Calculated properties

When nitrogen-doped Cu2O with a dopant concentration of 10^18 cm⁻³, annealed at 400 °C after growth at 1100 °C, an anion share of 1 and a hydrogen partial pressure of 10^−2 bar is calculated with VASP (PBEsol) (remark: hydrogen from H2 or its compound with the anion, whichever gives it the lower chemical potential), the acceptor level is 0.145 eV and the supersaturation is 0.376 eV. When Be-doped GaP (10^17.25 cm⁻³) grown at 850 °C with an anion share of 0.2 is calculated with HSE (33% exact exchange) with charged-cell correction, the acceptor level is 0.0392 eV. We ran HSE (33% exact exchange) with charged-cell correction on gallium-doped GeO2 with a dopant concentration of 10^15 cm⁻³, annealed at 1000 °C after growth at 1100 °C, an anion share of 1 and a hydrogen partial pressure of 10^0 bar (remark: hydrogen from H2 or its compound with the anion, whichever gives it the lower chemical potential) and found that its acceptor level is 0.682 eV. We ran HSE (33% exact exchange) with charged-cell correction on ZnO, doped with 10^15 cm⁻³ Li, grown at 1000 °C with anion share 0.8 and 10^0 bar of hydrogen, annealed at 800 °C (remark: hydrogen from H2 or its compound with the anion, whichever gives it the lower chemical potential) and found that its acceptor level is 0.499 eV. When magnesium-doped AlN containing 50 mol% GaN, with a dopant concentration of 10^19 cm⁻³, grown at 1400 °C and anion share 1 is calculated with VASP (PBEsol), the acceptor level is 0.235 eV. When As-doped ZnTe (10^18.2 cm⁻³) grown at 690 °C with an anion share of 0.2 is calculated with HSE (33% exact exchange) with PBEsol spin-orbit shift, the acceptor level is 0.0481 eV. We ran HSE (33% exact exchange) on cubic GaN, doped with 10^17.8 cm⁻³ Mg, grown at 1300 °C with anion share 1 and found that its acceptor level is 0.351 eV. We ran HSE (33% exact exchange) with PBEsol spin-orbit shift on (As, Cl)-codoped CdTe (10^19.2 and 10^18.8 cm⁻³, respectively) grown at 1000 °C and an anion share of 0.3 and found that its acceptor level is 0.0821 eV.